Relaxed structures from a DFT study of the reaction Ge-O + HCl → Ge-Cl + H-O of one molecule with one Ge-O bond in amorphous GeO2

They can include metastable forms, forms that only their symmetry keeps from distorting, and reference structures, such as a clean host or a free molecule. Many lattices were held, and may come from another functional. Learned potentials proposed many of the starting structures, and made any amorphous part.

A cell of the film after the reaction (1 Cl, 36 Ge, 1 H and 72 O atoms), relaxed in r2SCAN+rVV10:
110
Lattice="11.4426 -0.0676 -0.373 -0.0677 12.4195 0.459 -0.3731 0.459 12.6983" pbc="T T T"
O 10.552 0.647 -0.307
O 5.864 0.065 -0.01
Ge 1.051 6.282 0.218
O 0.908 2.922 0.825
O 2.808 10.182 0.838
Ge 9.571 11.706 0.826
Ge 10.94 1.89 0.894
O 9.52 2.923 1.013
O 9.825 8.16 1.052
O 5.993 7.199 1.232
Ge 7.327 6.04 1.366
Ge 6.714 0.283 1.515
O 7.005 4.359 1.551
H 6.706 9.311 1.714
O 1.702 6.118 1.861
O 10.698 10.836 1.851
O 8.38 12.428 1.888
Ge 8.1 3.079 2.049
O 7.341 9.996 1.996
O 6.801 1.914 2.123
O 1.088 8.826 2.543
Ge 2.448 9.935 2.547
Ge 9.618 7.603 2.711
O -0.072 1.105 2.776
O 8.255 6.509 2.768
Ge 1.157 7.184 3.145
O 10.978 6.648 3.239
O 3.864 9.129 3.197
O 1.897 11.425 3.285
Ge 0.168 11.794 3.443
Cl 5.347 11.875 3.443
O 8.866 3.325 3.608
Ge 7.726 9.747 3.706
O 9.265 8.882 3.836
O 6.46 8.753 4.316
O 2.058 7.353 4.636
Ge 4.758 8.504 4.559
O 11.142 11.085 4.631
O 6.782 4.889 4.685
O 4.713 6.757 4.745
O 8.154 11.156 4.661
Ge 8.143 3.865 5.094
O 11.105 2.711 5.495
Ge 9.659 11.142 5.58
Ge 5.948 6.002 5.73
O 7.464 2.45 5.885
O 0.828 5.275 5.88
O 9.732 0.257 5.962
O 9.323 4.763 6.067
O 4.438 9.268 6.102
O 1.228 0.536 6.191
Ge 1.278 6.929 6.162
Ge 11.007 4.274 6.28
Ge 11.141 1.191 6.363
O 7.101 7.125 6.431
O -0.191 7.819 6.493
O 9.597 9.91 6.824
O 5.149 5.167 7.055
O 2.042 10.136 7.11
O 4.848 2.269 7.349
O 2.522 7.335 7.332
Ge 6.614 2.161 7.372
Ge 3.288 8.917 7.368
Ge 10.43 8.514 7.457
O 7.047 0.502 7.708
Ge 1.898 11.774 7.705
O 11.018 1.602 8.079
Ge 7.542 7.391 8.104
O 9.283 7.391 8.16
O 0.077 4.384 8.347
O 3.418 12.331 8.345
Ge 3.75 1.543 8.507
O 2.306 2.526 8.506
O 7.003 3.448 8.528
Ge 5.873 4.809 8.616
O 6.907 8.95 8.591
O 4.034 8.939 8.942
O 0.669 11.687 8.96
Ge 0.679 2.891 9.067
O 6.831 6.182 9.175
O 0.065 8.901 9.184
O 8.593 11.139 9.585
O 4.489 4.506 9.655
Ge 5.578 9.344 9.653
Ge 7.126 12.089 9.689
Ge 0.577 10.337 10.044
O 5.736 11.052 10.003
O 4.348 1.33 10.143
O 7.201 0.924 10.47
O 0.553 3.001 10.794
O 2.164 10.12 10.77
O 9.054 8.628 10.946
Ge 9.287 10.367 10.996
O 10.989 10.755 11.006
Ge 5.718 1.48 11.23
O 5.701 8.518 11.192
Ge 4.539 4.261 11.403
O 5.887 3.166 11.706
O 1.486 5.586 11.888
O 3.121 3.42 12.023
Ge 1.409 3.836 12.07
O 4.873 5.79 12.144
Ge 4.854 7.52 12.339
Ge 9.209 7.578 12.344
O 10.412 6.3 12.371
O 0.649 8.43 12.405
Ge 2.134 9.384 12.355
O 8.476 11.11 12.351
O 7.72 6.685 12.486
O 3.214 8.026 12.544

A cell of the film with the gas or its products, at a minimum along the reaction's path (1 Cl, 36 Ge, 1 H and 72 O atoms), relaxed in r2SCAN+rVV10:
110
Lattice="11.4426 -0.0676 -0.373 -0.0677 12.4195 0.459 -0.3731 0.459 12.6983" pbc="T T T"
O 6.027 0.109 -0.045
O 3.659 7.598 0.234
O 10.019 8.001 0.664
Ge 9.852 11.544 0.685
H 4.305 0.503 0.753
O 0.999 2.828 0.831
Ge 11.069 1.741 0.866
O 3.021 10.366 0.856
O 9.635 2.757 1.027
O 6.097 7.022 1.311
Ge 7.025 0.121 1.411
Ge 7.449 5.904 1.357
O 7.174 4.22 1.632
O 11.053 10.695 1.653
Cl 3.641 0.876 1.8
O 8.688 12.268 1.779
O 0.934 6.046 1.919
Ge 8.255 2.921 2.106
O 1.679 8.684 2.066
O 7.028 1.666 2.22
Ge 9.454 7.991 2.326
O 8.532 6.522 2.593
O 8.661 9.517 2.585
Ge 2.72 10.038 2.565
O 0.028 0.945 2.75
O 6.316 11.213 2.808
Ge 0.972 7.406 3.029
O 10.866 7.804 3.33
O 4.114 9.355 3.328
Ge 0.209 11.632 3.449
O 1.894 11.145 3.627
O 8.995 3.223 3.666
Ge 7.414 10.135 3.654
O 6.597 8.727 4.235
O 1.963 7.444 4.48
O 10.926 10.89 4.51
O 6.956 4.943 4.625
Ge 4.907 8.5 4.607
O 4.801 6.748 4.74
O 8.073 11.044 4.99
Ge 8.201 3.803 5.104
O 0.718 5.379 5.682
Ge 6.058 5.985 5.699
Ge 9.662 11.154 5.691
O 7.394 2.428 5.835
O -0.066 2.753 5.837
O 9.779 0.352 5.89
Ge 1.264 6.997 6.041
O 9.387 4.59 6.149
O 1.214 0.335 6.204
Ge 11.119 4.245 6.22
O 4.602 9.185 6.195
Ge 11.237 1.183 6.349
O 7.159 7.142 6.425
O -0.162 7.875 6.521
O 5.309 5.072 6.999
O 9.827 10.043 7.03
O 2.106 10.057 7.093
O 2.582 7.268 7.173
Ge 6.608 2.099 7.346
O 4.849 2.235 7.326
Ge 3.349 8.841 7.363
Ge 10.542 8.535 7.542
O 6.997 0.422 7.664
Ge 1.937 11.658 7.772
O 11.088 1.598 8.061
Ge 7.591 7.392 8.105
O 9.329 7.429 8.151
O 0.27 4.393 8.254
O 3.475 12.267 8.326
Ge 3.798 1.471 8.501
O 2.36 2.45 8.547
O 7.033 3.333 8.549
Ge 5.981 4.758 8.593
O 6.843 8.889 8.617
O 3.989 8.876 8.986
Ge 0.743 2.895 9.058
O 6.976 6.103 9.143
O 0.812 11.578 9.111
O 0.219 8.792 9.255
O 8.614 11.114 9.524
O 4.566 4.553 9.614
Ge 7.126 12.017 9.648
Ge 5.535 9.264 9.719
O 4.46 1.27 10.114
O 5.766 10.972 10.061
Ge 0.713 10.202 10.185
O 7.296 0.874 10.41
O 8.858 8.545 10.729
O 0.536 3.095 10.768
Ge 9.264 10.245 10.896
O 2.251 10.057 11
O 10.964 10.606 11.017
Ge 5.845 1.499 11.163
O 5.629 8.409 11.243
Ge 4.569 4.252 11.352
O 5.951 3.186 11.644
O 10.393 6.209 11.807
O 3.156 3.332 11.861
Ge 9.138 7.402 12.038
Ge 1.47 3.793 12.078
O 1.614 5.543 12.099
O 4.776 5.733 12.212
O 10.396 1.002 12.29
O 0.727 8.342 12.295
O 8.553 10.987 12.32
O 7.7 6.5 12.402
Ge 4.842 7.459 12.48
Ge 2.155 9.363 12.633
Ge 0.529 6.691 12.845

A cell of the film with the gas or its products, at a minimum along the reaction's path (1 Cl, 36 Ge, 1 H and 72 O atoms), relaxed in r2SCAN+rVV10:
110
Lattice="11.4426 -0.0676 -0.373 -0.0677 12.4195 0.459 -0.3731 0.459 12.6983" pbc="T T T"
O 5.984 0.028 -0.037
Ge 0.921 6.219 0.202
O 10.03 7.945 0.704
Ge 9.819 11.52 0.718
O 0.997 2.775 0.845
O 3.028 10.263 0.827
Ge 11.038 1.726 0.866
O 9.595 2.738 1.007
O 6.069 6.974 1.292
Ge 6.972 0.081 1.404
Ge 7.431 5.872 1.353
O 7.121 4.187 1.648
O 11.016 10.681 1.697
O 8.64 12.244 1.792
O 0.922 6.03 1.971
Ge 8.217 2.87 2.092
O 6.962 1.642 2.193
H 5.21 3.962 2.222
O 1.565 8.693 2.162
Ge 9.43 7.937 2.353
Cl 3.947 3.979 2.506
Ge 2.701 9.975 2.539
O 8.49 6.476 2.611
O 8.614 9.46 2.551
O -0.028 0.946 2.764
O 6.281 11.193 2.843
Ge 0.934 7.375 3.104
O 4.09 9.312 3.332
O 10.809 7.731 3.4
O 1.994 11.312 3.419
Ge 0.256 11.648 3.433
O 8.965 3.178 3.643
Ge 7.42 10.129 3.649
O 6.606 8.754 4.307
O 1.948 7.403 4.536
O 11.089 10.878 4.545
O 6.918 4.869 4.62
Ge 4.91 8.488 4.617
O 4.805 6.736 4.719
O 8.188 11.088 4.883
Ge 8.196 3.761 5.095
O 0.796 5.244 5.675
Ge 6.024 5.926 5.685
Ge 9.743 11.067 5.664
O 7.424 2.372 5.838
O -0.155 2.669 5.849
O 9.837 0.199 6.002
O 9.394 4.588 6.094
Ge 1.303 6.865 6.087
O 1.274 0.346 6.223
Ge 11.113 4.183 6.204
O 4.587 9.155 6.207
O 7.148 7.056 6.423
O -0.169 7.636 6.603
Ge -0.186 1.184 6.773
O 9.76 9.837 6.905
O 5.244 5.028 6.979
O 2.097 9.993 7.109
O 2.613 7.19 7.21
Ge 6.608 2.049 7.338
O 4.846 2.163 7.318
Ge 3.348 8.781 7.378
Ge 10.506 8.396 7.545
O 7.012 0.379 7.661
Ge 1.943 11.608 7.765
O 11.106 1.564 8.103
Ge 7.551 7.321 8.107
O 0.248 4.357 8.243
O 9.288 7.324 8.2
O 3.461 12.204 8.377
Ge 3.786 1.428 8.506
O 2.36 2.426 8.543
O 7.018 3.313 8.513
Ge 5.919 4.702 8.571
O 6.846 8.843 8.604
O 3.998 8.805 8.997
O 0.738 11.513 9.037
Ge 0.75 2.882 9.073
O 6.873 6.066 9.148
O 0.166 8.729 9.26
O 8.601 11.066 9.536
O 4.519 4.438 9.597
Ge 7.115 11.979 9.649
Ge 5.545 9.221 9.711
O 5.751 10.933 10.036
O 4.428 1.233 10.124
Ge 0.661 10.164 10.141
O 7.26 0.829 10.416
O 0.542 3.121 10.779
O 8.86 8.508 10.761
O 2.228 10.022 10.911
Ge 9.254 10.212 10.916
O 10.958 10.574 11.01
Ge 5.801 1.428 11.19
Ge 4.561 4.182 11.343
O 5.652 8.4 11.252
O 5.937 3.12 11.657
O 10.424 6.183 11.835
O 3.148 3.288 11.889
Ge 1.476 3.782 12.11
O 4.842 5.691 12.135
Ge 9.158 7.364 12.063
O 1.634 5.529 12.155
O 10.365 0.973 12.307
O 0.723 8.332 12.336
O 8.548 10.95 12.341
O 7.726 6.442 12.418
Ge 4.847 7.408 12.443
Ge 2.182 9.325 12.533
O 3.271 7.991 12.848

A cell of the film with the gas or its products, at a minimum along the reaction's path (1 Cl, 36 Ge, 1 H and 72 O atoms), relaxed in r2SCAN+rVV10:
110
Lattice="11.4426 -0.0676 -0.373 -0.0677 12.4195 0.459 -0.3731 0.459 12.6983" pbc="T T T"
O 3.601 7.367 0.21
Ge 9.36 11.827 0.615
O 9.961 8.051 0.696
O 1.207 2.573 0.783
Ge 11.082 1.898 0.883
O 3.199 10.155 0.94
O 7.743 12.283 1.139
O 10.037 3.277 1.192
Ge 7.414 5.865 1.386
O 6.018 6.927 1.357
O 10.559 10.997 1.618
O 7.323 4.144 1.694
O 0.856 6.032 1.905
Cl 5.184 1.428 2.043
Ge 7.059 0.484 2.131
O 1.535 8.713 2.118
Ge 8.699 3.233 2.321
Ge 9.363 8.036 2.343
O 11.305 1.029 2.414
O 8.457 6.56 2.616
O 8.541 9.545 2.635
Ge 2.585 10.052 2.589
O 8.245 1.604 2.767
Ge 0.854 7.376 3.034
O 1.732 11.459 3.149
Ge 0.01 11.774 3.326
O 10.773 7.816 3.356
O 6.793 11.599 3.737
O 9.267 3.9 3.828
O 3.718 9.628 3.82
O 6.362 8.764 4.013
Ge 7.524 10.036 3.973
O 1.885 7.313 4.449
O 10.888 10.888 4.382
O 6.842 4.94 4.749
Ge 4.779 8.561 4.685
O 4.708 6.798 4.753
Ge 8.25 4.014 5.24
O 8.384 10.098 5.497
O 11.116 2.664 5.572
Ge 5.979 6.086 5.741
O 9.653 0.235 5.833
O 7.613 2.474 5.816
O 0.77 5.23 5.79
Ge 9.854 10.995 5.796
Ge 1.279 6.878 6.046
O 0.993 0.216 6.168
Ge 11.045 4.245 6.342
Ge 11.07 1.116 6.376
O 9.357 4.777 6.386
O 7.195 7.203 6.367
O 4.706 9.091 6.358
O -0.167 7.697 6.583
O 4.886 2.343 7.02
O 2.107 10.001 7.018
O 5.222 5.291 7.109
O 2.603 7.214 7.143
Ge 6.63 2.131 7.226
O 10.562 10.206 7.184
Ge 3.333 8.792 7.404
O 6.91 0.441 7.593
Ge 10.745 8.515 7.607
Ge 1.924 11.626 7.655
O 3.496 12.364 7.859
Ge 3.771 1.54 8.118
O 11.049 1.455 8.109
Ge 7.622 7.447 8.057
O 2.271 2.442 8.188
O 9.34 7.666 8.178
O 7.027 3.359 8.443
O 0.178 4.308 8.378
Ge 6.034 4.81 8.594
O 6.764 8.857 8.623
Ge 0.748 2.767 9.01
O 7.132 6.098 9.09
O 3.893 8.814 9.055
O 1.154 11.588 9.22
O 0.461 8.687 9.304
O 8.557 11.108 9.402
Ge 7.041 11.979 9.556
O 4.367 1.422 9.746
O 4.673 4.589 9.675
Ge 5.467 9.208 9.736
O 5.662 10.939 9.948
Ge 0.841 10.17 10.188
O 7.115 0.771 10.373
O 0.676 2.876 10.738
O 8.816 8.615 10.744
Ge 9.273 10.317 10.803
O 10.985 10.612 10.882
Ge 5.564 1.272 11.031
O 2.326 10.03 11.108
O 5.559 8.369 11.276
Ge 4.67 4.128 11.373
O 5.885 2.893 11.669
O 10.305 6.266 11.78
O 3.203 3.307 11.871
Ge 1.517 3.717 12.024
O 1.492 5.47 12.064
Ge 9.072 7.478 12.053
O 8.505 11.082 12.162
O 4.921 5.588 12.282
O 0.714 8.317 12.335
O 9.926 1.333 12.37
O 7.648 6.549 12.431
H 4.001 12.198 12.438
Ge 4.837 7.329 12.487
Ge 2.206 9.229 12.67
O 4.874 12.561 12.663
Ge 0.451 6.652 12.827

A cell of the film after the reaction (1 Cl, 36 Ge, 1 H and 72 O atoms), relaxed in r2SCAN+rVV10:
110
Lattice="11.4426 -0.0676 -0.373 -0.0677 12.4195 0.459 -0.3731 0.459 12.6983" pbc="T T T"
O 10.271 1.017 -0.199
Ge 0.539 6.038 0.212
Ge 9.365 11.929 0.658
O 1.398 2.38 0.824
Ge 11.229 1.895 1.004
O 9.875 8.111 0.96
O 5.521 6.522 1.247
O 3.23 9.286 1.236
O 7.73 12.228 1.24
O 10.403 3.434 1.266
O 7.565 4.31 1.542
Ge 7.179 6.015 1.475
O 10.525 11.037 1.623
O 0.786 5.893 1.96
Ge 7.303 0.63 2.245
Cl 5.35 1.383 2.197
Ge 8.946 3.476 2.241
O 8.535 1.818 2.54
Ge 9.201 8.015 2.578
O 0.872 8.758 2.557
Ge 2.333 9.697 2.696
O 7.853 6.91 2.809
O -0.006 1.038 2.871
O 8.623 9.618 2.897
O 1.746 11.328 2.969
Ge 0.591 7.149 3.18
Ge 0.054 11.695 3.33
O 10.441 7.23 3.54
O 9.4 4.123 3.796
O 6.006 9.584 3.846
O 3.258 9.289 4.11
Ge 7.576 10.24 4.149
O 7.472 11.976 4.065
O 10.928 10.809 4.402
O 1.735 6.91 4.474
O 5.047 6.965 4.51
Ge 4.778 8.691 4.678
O 6.928 4.928 4.752
Ge 8.366 4.034 5.206
O 7.703 2.444 5.617
Ge 6.122 6.182 5.648
O 10.977 2.612 5.734
O 8.424 9.986 5.668
Ge 9.915 10.915 5.841
O 0.918 5.041 6.228
Ge 1.306 6.732 6.161
O 7.336 7.278 6.318
Ge 11.073 1.021 6.444
O 9.378 4.783 6.449
O 4.819 9.03 6.403
O 9.598 12.557 6.357
Ge 11.021 4.15 6.599
O 0.917 12.575 6.618
O -0.119 7.595 6.695
O 4.927 2.411 6.876
Ge 6.677 2.157 7.017
O 5.217 5.457 6.964
O 2.177 9.986 6.962
O 2.698 7.197 7.112
O 10.688 10.156 7.219
O 6.923 0.472 7.424
Ge 3.388 8.782 7.388
Ge 2.023 11.617 7.585
O 3.568 12.43 7.629
Ge 10.808 8.47 7.689
Ge 3.799 1.587 7.95
O 2.248 2.415 8.021
Ge 7.658 7.461 8.045
O 11.152 1.23 8.197
O 7.106 3.449 8.151
O 9.369 7.691 8.29
Ge 6.004 4.812 8.403
O 6.804 8.859 8.65
O 0.018 4.075 8.67
O 7.074 6.089 8.998
Ge 0.836 2.567 9.077
O 3.905 8.851 9.056
O 1.454 11.568 9.235
O 8.572 11.18 9.304
O 4.629 4.293 9.374
O 0.54 8.69 9.374
Ge 7.048 12.043 9.405
O 4.295 1.395 9.611
Ge 5.485 9.277 9.712
O 5.656 11.023 9.794
O 7.076 0.845 10.207
Ge 0.916 10.217 10.19
Ge 9.305 10.495 10.749
O 1.094 2.528 10.786
O 8.851 8.797 10.841
O 11.021 10.744 10.78
Ge 5.507 1.256 10.887
Ge 4.713 4.153 11.138
O 2.281 10.026 11.271
O 5.513 8.655 11.351
O 5.389 5.708 11.507
O 5.809 2.853 11.568
O 0.924 5.267 11.941
O 9.944 6.337 11.995
Ge 1.55 3.643 12.062
O 3.28 3.795 12.057
O 8.547 11.309 12.075
H 4.196 11.926 12.088
Ge 4.897 7.232 12.2
O 3.153 7.404 12.179
Ge 8.931 7.74 12.22
O 0.609 8.162 12.511
Ge 2.23 8.838 12.549
O 4.749 12.592 12.528
O 7.357 7.106 12.608

A cell of the film after the gas was taken out (36 Ge and 72 O atoms), relaxed in r2SCAN+rVV10:
108
Lattice="11.4426 -0.0676 -0.373 -0.0677 12.4195 0.459 -0.3731 0.459 12.6983" pbc="T T T"
O 5.984 0.077 -0.021
O 3.659 7.59 0.172
O 10.039 7.985 0.696
Ge 9.83 11.552 0.706
O 1.009 2.798 0.834
O 3.031 10.32 0.826
Ge 11.042 1.757 0.859
O 9.608 2.772 1.01
Ge 7.436 5.898 1.347
O 6.085 7.019 1.296
Ge 6.988 0.116 1.412
O 7.147 4.217 1.617
O 11.036 10.716 1.677
O 8.654 12.264 1.788
O 0.953 6.072 1.955
Ge 8.226 2.916 2.092
O 1.574 8.736 2.14
O 6.993 1.668 2.213
Ge 9.438 7.968 2.345
Ge 2.706 10.019 2.535
O 8.502 6.508 2.601
O 8.637 9.497 2.56
O -0.016 0.979 2.756
O 6.296 11.224 2.847
Ge 0.946 7.418 3.085
O 4.09 9.34 3.323
O 10.822 7.76 3.385
O 1.997 11.345 3.428
Ge 0.258 11.68 3.423
O 8.974 3.221 3.648
Ge 7.425 10.146 3.649
O 6.601 8.757 4.267
O 1.962 7.449 4.518
O 11.07 10.902 4.522
O 6.931 4.92 4.635
Ge 4.908 8.509 4.604
O 4.805 6.757 4.731
O 8.168 11.069 4.926
Ge 8.201 3.8 5.096
O 0.775 5.324 5.677
Ge 6.045 5.979 5.702
Ge 9.744 11.12 5.658
O 7.418 2.418 5.842
O -0.103 2.736 5.833
O 9.832 0.291 5.919
O 9.395 4.613 6.112
Ge 1.297 6.942 6.072
O 1.27 0.377 6.203
Ge 11.119 4.236 6.206
O 4.597 9.193 6.191
O 7.161 7.122 6.427
O -0.158 7.759 6.565
Ge -0.181 1.24 6.735
O 5.267 5.09 7.002
O 9.829 9.965 6.966
O 2.114 10.05 7.103
O 2.608 7.25 7.2
Ge 6.612 2.106 7.349
O 4.85 2.233 7.327
Ge 3.36 8.833 7.369
Ge 10.536 8.478 7.543
O 7.004 0.435 7.68
Ge 1.958 11.664 7.76
O 11.098 1.606 8.069
Ge 7.58 7.379 8.11
O 0.257 4.4 8.244
O 9.318 7.395 8.178
O 3.482 12.263 8.352
Ge 3.797 1.479 8.507
O 2.36 2.462 8.542
O 7.031 3.362 8.529
Ge 5.945 4.76 8.591
O 6.864 8.895 8.611
O 4.013 8.857 8.986
Ge 0.745 2.912 9.058
O 0.776 11.581 9.053
O 6.92 6.116 9.153
O 0.205 8.781 9.255
O 8.612 11.126 9.535
O 4.539 4.511 9.614
Ge 5.556 9.267 9.712
Ge 7.122 12.031 9.665
O 4.433 1.278 10.127
Ge 0.689 10.219 10.14
O 5.763 10.976 10.052
O 7.264 0.873 10.439
O 8.879 8.552 10.745
O 0.539 3.138 10.765
O 2.25 10.07 10.918
Ge 9.271 10.256 10.902
O 10.973 10.621 11
Ge 5.8 1.472 11.204
O 5.654 8.426 11.242
Ge 4.563 4.232 11.358
O 5.938 3.166 11.661
O 10.42 6.226 11.831
O 3.15 3.338 11.912
Ge 1.465 3.814 12.09
O 1.626 5.562 12.145
Ge 9.155 7.41 12.055
O 4.801 5.733 12.174
O 10.37 1.007 12.296
O 0.737 8.372 12.318
O 8.559 10.978 12.332
O 7.714 6.504 12.403
Ge 4.855 7.454 12.454
Ge 2.19 9.373 12.54
Ge 0.546 6.722 12.884

A cell of the film with the gas or its products, at a minimum along the reaction's path (1 Cl, 36 Ge, 1 H and 72 O atoms), relaxed in r2SCAN+rVV10:
110
Lattice="11.4426 -0.0676 -0.373 -0.0677 12.4195 0.459 -0.3731 0.459 12.6983" pbc="T T T"
O 5.979 0.078 0.014
Ge 0.924 6.275 0.2
O 10.026 7.971 0.724
Ge 9.842 11.55 0.744
Ge 11.059 1.753 0.902
O 1.014 2.81 0.875
O 3.038 10.316 0.858
O 9.619 2.761 1.06
O 6.098 7.006 1.32
Ge 6.991 0.096 1.437
Ge 7.439 5.871 1.378
O 7.15 4.189 1.656
O 11.041 10.709 1.718
O 8.663 12.277 1.814
O 0.961 6.067 1.966
Ge 8.231 2.89 2.134
O 1.58 8.729 2.182
O 7 1.634 2.278
Ge 9.443 7.942 2.38
O 8.5 6.485 2.634
O 8.663 9.476 2.619
Ge 2.718 10.007 2.569
O 0.002 0.971 2.796
O 6.307 11.162 2.81
Ge 0.957 7.4 3.113
O 10.829 7.723 3.411
O 4.098 9.326 3.361
O 2.002 11.325 3.472
Ge 0.266 11.67 3.465
O 8.963 3.181 3.701
Ge 7.431 10.137 3.676
O 6.612 8.77 4.341
Cl 4.565 0.489 4.474
H 5.746 0.996 4.53
O 1.961 7.413 4.554
Ge 4.915 8.503 4.647
O 11.07 10.906 4.568
O 6.908 4.884 4.653
O 4.814 6.748 4.731
O 8.163 11.139 4.904
Ge 8.154 3.749 5.134
O 0.66 5.368 5.721
Ge 6.032 5.957 5.716
Ge 9.724 11.144 5.678
O 7.299 2.368 5.823
O 9.837 0.31 5.949
O -0.084 2.746 5.875
Ge 1.249 6.965 6.106
O 1.284 0.386 6.231
O 9.327 4.526 6.199
Ge 11.07 4.228 6.261
O 4.598 9.137 6.251
O 7.169 7.085 6.434
O -0.16 7.876 6.562
Ge -0.167 1.245 6.77
O 5.246 5.088 7.025
O 9.734 9.975 6.979
O 2.128 10.045 7.136
O 2.559 7.235 7.247
Ge 6.579 2.082 7.386
O 4.826 2.25 7.426
Ge 3.344 8.801 7.416
Ge 10.499 8.517 7.562
O 6.988 0.412 7.697
Ge 1.96 11.66 7.783
O 11.092 1.608 8.104
Ge 7.572 7.367 8.114
O 9.311 7.391 8.182
O 0.227 4.408 8.291
O 3.459 12.257 8.434
O 7.053 3.366 8.513
Ge 3.761 1.476 8.578
O 2.34 2.479 8.596
Ge 5.945 4.75 8.605
O 6.854 8.884 8.61
O 4.004 8.813 9.033
O 0.741 11.576 9.046
Ge 0.723 2.922 9.104
O 6.917 6.109 9.166
O 0.154 8.805 9.289
O 4.548 4.507 9.641
O 8.59 11.115 9.573
Ge 5.557 9.241 9.728
Ge 7.097 12.013 9.688
O 5.742 10.953 10.072
O 4.387 1.265 10.199
Ge 0.662 10.239 10.164
O 7.23 0.87 10.446
O 0.521 3.145 10.813
O 8.864 8.55 10.779
O 2.232 10.102 10.932
Ge 9.255 10.255 10.943
O 10.955 10.639 11.033
Ge 5.78 1.467 11.238
O 5.695 8.398 11.256
Ge 4.564 4.231 11.384
O 5.936 3.162 11.685
O 10.427 6.236 11.838
O 3.146 3.344 11.938
Ge 1.464 3.824 12.126
Ge 9.147 7.399 12.079
O 1.629 5.571 12.162
O 4.808 5.726 12.212
O 10.39 1.003 12.337
O 0.747 8.387 12.343
O 7.723 6.468 12.435
O 8.555 10.984 12.376
Ge 4.876 7.45 12.473
Ge 2.204 9.386 12.546
O 3.306 8.064 12.856

A cell of the film with the gas or its products, at a minimum along the reaction's path (1 Cl, 36 Ge, 1 H and 72 O atoms), relaxed in r2SCAN+rVV10:
110
Lattice="11.4426 -0.0676 -0.373 -0.0677 12.4195 0.459 -0.3731 0.459 12.6983" pbc="T T T"
O 5.962 0.013 0.024
O 3.655 7.53 0.194
Ge 0.928 6.217 0.261
O 10.025 7.932 0.756
Ge 9.81 11.507 0.771
Ge 11.029 1.713 0.913
O 0.991 2.761 0.896
O 3.034 10.257 0.882
O 9.587 2.726 1.053
O 6.081 6.968 1.334
Ge 7.434 5.856 1.398
Ge 6.959 0.069 1.459
O 7.117 4.174 1.7
O 11.005 10.67 1.754
O 8.628 12.234 1.84
O 0.931 6.029 2.03
Ge 8.212 2.857 2.14
O 6.949 1.636 2.238
O 1.559 8.694 2.222
H 5.208 3.931 2.279
Ge 9.425 7.925 2.405
Cl 3.948 4.065 2.543
O 8.606 9.447 2.603
Ge 2.701 9.971 2.594
O 8.491 6.46 2.66
O -0.039 0.936 2.813
O 6.274 11.182 2.903
Ge 0.931 7.374 3.162
O 4.086 9.306 3.393
O 10.803 7.723 3.454
O 1.99 11.313 3.466
Ge 0.25 11.641 3.485
O 8.96 3.157 3.694
Ge 7.417 10.119 3.704
O 6.602 8.746 4.366
O 1.942 7.397 4.596
O 11.09 10.872 4.6
O 6.911 4.85 4.671
Ge 4.907 8.476 4.673
O 4.802 6.723 4.767
O 8.189 11.081 4.935
Ge 8.191 3.744 5.145
O 0.785 5.235 5.729
Ge 6.02 5.911 5.734
Ge 9.742 11.06 5.718
O 7.414 2.357 5.889
O -0.155 2.659 5.904
O 9.836 0.192 6.056
O 9.386 4.572 6.145
Ge 1.292 6.854 6.144
O 1.271 0.333 6.28
Ge 11.105 4.172 6.259
O 4.581 9.137 6.265
O 7.145 7.042 6.468
O -0.179 7.624 6.662
Ge -0.186 1.175 6.829
O 5.236 5.02 7.03
O 9.758 9.832 6.96
O 2.093 9.979 7.169
O 2.602 7.176 7.269
Ge 6.607 2.043 7.396
O 4.844 2.153 7.376
Ge 3.341 8.764 7.436
Ge 10.5 8.389 7.602
O 7.018 0.376 7.725
Ge 1.939 11.595 7.824
O 11.104 1.554 8.16
Ge 7.542 7.319 8.151
O 0.239 4.349 8.298
O 9.278 7.321 8.253
O 3.454 12.197 8.434
Ge 3.78 1.422 8.56
O 2.355 2.423 8.592
O 7.018 3.314 8.563
Ge 5.913 4.699 8.622
O 6.839 8.844 8.643
Ge 0.745 2.874 9.128
O 3.994 8.79 9.054
O 0.73 11.503 9.093
O 6.859 6.07 9.196
O 0.16 8.718 9.318
O 4.517 4.423 9.649
O 8.596 11.055 9.597
Ge 7.112 11.971 9.712
Ge 5.544 9.213 9.759
O 5.744 10.925 10.089
O 4.412 1.22 10.181
Ge 0.655 10.155 10.198
O 7.246 0.816 10.483
O 0.538 3.118 10.832
O 8.858 8.492 10.814
O 2.226 10.021 10.962
Ge 9.249 10.196 10.974
O 10.952 10.562 11.069
Ge 5.782 1.41 11.251
O 5.665 8.387 11.297
Ge 4.557 4.171 11.396
O 5.927 3.103 11.714
O 3.143 3.281 11.945
O 10.434 6.176 11.89
Ge 9.161 7.347 12.114
Ge 1.471 3.776 12.166
O 1.639 5.523 12.219
O 4.847 5.684 12.178
O 10.357 0.956 12.357
O 0.732 8.329 12.394
O 8.54 10.932 12.398
O 7.733 6.417 12.465
Ge 4.855 7.399 12.489
Ge 2.192 9.323 12.583
